Calculated properties

According to r2SCAN0, PbMg7Sc16O32 in P-43m has a formation energy of -3.6 eV/atom.
At the r2SCAN level, HfWTc₂ in Fm3̄m shows a magnetic moment of 0.0 μB/atom.
At the r2SCAN level, interstitial Mg in Ba2Fe6O11 in Pnnm (remark: with one Fe atom pushed out of its site, may include the filling of a band) shows a binding energy of one added Mg atom of 1.46 eV and a voltage for one added Mg atom of 0.73 V.
According to HSE06, PrAg₃Te₃ in R3̄ has a bulk modulus in HSE06 of 35 GPa, a shear modulus in HSE06 of 15 GPa and a Young's modulus in HSE06 of 39 GPa.
According to r2SCANh, Lu₁₅InO₁₆Se₈ in Cm has a volume of 16 Å³/atom.
At the r2SCAN level, a (0001)-oriented surface of Zr₂InC MAX phase shows an adsorption energy of F by r2SCAN of -3.311 eV.
At the r2SCAN+U level, clinopyroxene SrCoGe₂O₆ shows an energy of a vacancy of O in a face of 2.75 eV.
According to HSE06, BaY₂CoO₅ in Pnma has a theoretical band gap of 3.9 eV.
According to RPBE, a (110)-oriented surface of PdTl₂ in I4/mcm (remark: relaxed again to a volume 9% larger than its try's) has an adsorption energy of C by RPBE of 4.179 eV, an adsorption energy of CH3 by RPBE of 1.53 eV and an adsorption energy of C less that of CH3 by RPBE of 2.65 eV.
At the r2SCAN level, a (100)-oriented surface of trirutile CoTa₂O₆ shows a surface energy of 1.3 J/m2.
At the r2SCAN+rVV10 level, Ca3TeO6 in R-3 shows an electron effective mass of 0.61 m_e.
At the PBEsol level, ordered Sr₀.₂₅Ca₀.₇₅NiS₂O₈ in C2 shows a largest atomic moment of 1.58 μB, a magnetisation of 0.00 T and a lead of parallel spins over the best other order of -9 meV per magnetic atom.